Simulation summary

At the r2SCAN level, CaGeSn2O6 in P4/mmm, tetragonal shows a theoretical minimum direct energy gap of 2.869 eV. At the BLYP level, an atomically thin sheet of WAsBr (+0.5% in-plane biaxial strain) shows a theoretical minimum direct energy gap of 0.659 eV.